DFT results

Ca2BC2 in I4/mmm, No. 139 by DFT (r2SCAN) -> density 2.47 g/cm³, cohesive energy 5.26 eV/atom, states at Fermi level 0.47 per eV per atom
ThTl2Cl6 in P-3m1, No. 164 by DFT-PBE -> density 4.32 g/cm³, cohesive energy 3.81 eV/atom
Ti3Be3N5 in R3m, No. 160 by DFT (r2SCAN) -> density 4.37 g/cm³, energy above competing phases 69 meV/atom, cohesive energy 6.04 eV/atom, states at Fermi level 0.26 per eV per atom
Sc4NiPt in I422 by DFT (r2SCAN) -> density 6.05 g/cm³, energy above competing phases 78 meV/atom, cohesive energy 5.02 eV/atom, states at Fermi level 0.97 per eV per atom
ZrSe4 in Cmmm, No. 65 by HSE06+D3 -> density 6.26 g/cm³, energy above competing phases 468 meV/atom
Hg3Tl2S4 in Ibam, No. 72, no spin by r2SCAN+rVV10 -> density 8.16 g/cm³, cohesive energy 2.42 eV/atom
SnAuNd in F-43m, No. 216 by DFT-PBE -> density 9.34 g/cm³, energy above competing phases -106 meV/atom
PbPdF6 in R-3 by DFT (r2SCAN) -> density 6.85 g/cm³, energy above competing phases -44 meV/atom, cohesive energy 3.47 eV/atom
Tl3Ho5 in Pnma, No. 62 by DFT (r2SCAN) -> density 10.52 g/cm³, energy above competing phases 7 meV/atom, states at Fermi level 0.82 per eV per atom
Rh8K3As4Te4 in I4/mmm, No. 139 by r2SCAN+rVV10 -> density 6.51 g/cm³, energy above competing phases 146 meV/atom, cohesive energy 4.31 eV/atom, states at Fermi level 0.64 per eV per atom
anticotunnite Cs2S by DFT-PBE -> density 3.90 g/cm³, energy above competing phases 22 meV/atom, cohesive energy 2.50 eV/atom [experiment: density = 4.19 g/cm³ (direct density measurement), cohesive energy = 2.74 eV per atom (heats of formation)]
Cr2TiH6 in Immm, No. 71 by DFT (r2SCAN) -> density 4.31 g/cm³, energy above competing phases -1 meV/atom, cohesive energy 3.04 eV/atom, states at Fermi level 0.28 per eV per atom
Li2FeO3 in R-3c by DFT (r2SCAN) -> density 4.12 g/cm³, energy above competing phases 109 meV/atom, cohesive energy 4.52 eV/atom, states at Fermi level 0.11 per eV per atom
TiRe2O6 in C2/m by DFT (r2SCAN) -> density 9.15 g/cm³, energy above competing phases 44 meV/atom, cohesive energy 6.25 eV/atom
Li3Fe3SbO8 in C2/m by r2SCAN+U -> density 4.67 g/cm³, energy above competing phases 81 meV/atom
NaHS in P2_13, No. 198 by DFT (r2SCAN) -> density 1.42 g/cm³, cohesive energy 2.86 eV/atom [experiment: NaHS (R-3m): density = 1.79 g/cm³ (given as specific gravity)]
FeZrP in Pnma, No. 62 by DFT-PBE -> density 7.05 g/cm³, energy above competing phases -119 meV/atom, cohesive energy 5.95 eV/atom, states at Fermi level 0.82 per eV per atom
CoF4 in P3, No. 143 by r2SCAN+U -> density 2.78 g/cm³, energy above competing phases 49 meV/atom
cubic spinel In2ZnO4 by r2SCAN+U -> density 6.71 g/cm³
CrTbO4 in P2_1/c, No. 14 by r2SCAN+U -> density 6.13 g/cm³, energy above competing phases 77 meV/atom
Ac3Au3Sb4 in I-43d by r2SCAN+rVV10 -> density 10.40 g/cm³, cohesive energy 4.49 eV/atom
CuSi2P3 in Cmc2_1, No. 36 by DFT (r2SCAN) -> density 3.30 g/cm³, energy above competing phases 38 meV/atom, cohesive energy 4.14 eV/atom, states at Fermi level 0.11 per eV per atom
EuO in Fm-3m, No. 225 by DFT-PBE -> density 8.60 g/cm³, cohesive energy 5.32 eV/atom, states at Fermi level 0.62 per eV per atom [experiment: density = 8.2 g/cm³]
Ru3Nb2GeSi in R3m, No. 160, no spin by DFT (r2SCAN) -> density 8.96 g/cm³, cohesive energy 6.27 eV/atom